| crystal | symmetry | method | remark | excess enthalpy over a mechanical mixture of I-4 BeAg<sub>2</sub>SiSe<sub>4</sub> and I-4 BeNa<sub>2</sub>SiSe<sub>4</sub> [meV per atom] |
|---|---|---|---|---|
| AgNaBeSiSe<sub>4</sub> | I-4 | r2SCAN | doubtful: the cell and its end members may not have kept one structure | 21.41 |